DFT (r2SCAN) gives a freestanding sheet of CaSn3O4 (isotropic in-plane strain of +2%) a calculated VBM–CBM gap of 2.33 eV.
DFT-PBEsol gives Cr4AlSnC2 in No. 187 (under biaxial strain of -1.2% in the (0001) plane) a calculated VBM–CBM gap of 0.00 eV.
PBE+D3 gives cubic Li3Bi in Fm-3m a calculated VBM–CBM gap of 0.33 eV. As measured, it has a band gap of 0.7 eV (thermal gap).
DFT-PBEsol predicts that a freestanding sheet of As2S3 has a calculated VBM–CBM gap of 0.98 eV.
HSE06@PBE predicts that Zn6S4SeTe in No. 156 has a calculated VBM–CBM gap of 1.07 eV.
DFT-PBEsol predicts that Ti7C2N5 in No. 12 (C2/m chemical order, 52% hetero-pairs) has a calculated VBM–CBM gap of 0.00 eV.
HSEsol predicts that AgCrS2 in No. 160 ((0001) biaxial strain, ε_∥ = +2%, ε_⊥ = 0) has a calculated VBM–CBM gap of 1.80 eV.
GLLB-SC gives Mg3Cd3Zn2S8 in No. 12 a calculated VBM–CBM gap of 1.78 eV.